Calculations on a (11-20) slab of ordered W0.5Mo0.5Sb in P-6m2, no. 187 (film 3.6 angstroms in thickness) with PBE yield a γ_surf of 1.4 J m⁻².
Calculations on Ga substituting for Al in YSc2AlN4 in P2/m (1 in 4) with LDA yield a unit-cell edge length a of 5.474 Å, a lattice constant b of 3.162 Å, a length of lattice vector c of 5.522 Å, an average of the 6 shortest interatomic distances from the doping site of 2.252 Å and a change in average atomic volume of 0.588 %.
Calculations on the (11-20) surface of ZrWC2 in P-6m2 (6.1 Å film) with PBEsol yield a mean NN distance of 2.079 Å, a slab thickness between the outermost nuclei of 4.821 Å and a smallest interatomic separation of 1.973 Å.
Calculations on a neutral Pt vacancy in SrPtAs in P63/mmc (24-atom cell, from the pure elements) with SevenNet-l3i5 (machine-learned potential) yield a defect formation enthalpy ΔH_f of 0.9 eV.
With PBE, we obtain for a (0001) slab of Fe3Re in P6_3/mmc, no. 194 (film 4.0 angstroms in thickness) (remark: doubtful) an electron work function of 5.0 eV.
Calculations on Nb substituting for Hf in a sheet of HfNCl (1 in 8) with PBE (remark: doubtful) yield a cell spin magnetic moment of 0.112 μ_B and a maximum local spin moment of 0.036 μ_B.
With PET-OMat-S (machine-learned potential), we obtain for a V_S^{0} center in SSe5Ti2Zr in P3m1, no. 156 (pure-element reservoirs, 36-atom supercell) (remark: doubtful: it includes the strain energy of another functional's geometry) a defect formation enthalpy ΔH_f of 3.1 eV.
Calculations on Co3FeNi3Pd in P-4m2, no. 115 with PBE yield a net magnetization of 1.2 Bohr magnetons per atom.